Computed values

We ran vdW-DF2 on Mn₄Co₆SiGe (space group Amm2, No. 38) and found that its calculated band gap Eg is 0.00 eV.
When the (11-20) face of BaTa₂O₆ (space group P-31m, No. 162) (5.3 Å thick film) is calculated with PBEsol, the ionization potential is 6.40 eV.
When a neutral N monovacancy (site 3 of 3) in In₃AlN₃As (space group P3m1, No. 156) (supercell of 32 atoms) is calculated with HSEsol, the near-Fermi-level density of states (DOS, window half-width ≈ 0.4 eV) is 0.110 states/eV per atom.
We ran PBEsol on Al₄SnSiSe₂ (space group I-4, No. 82) and found that its ΔEf is -0.22 eV atom⁻¹.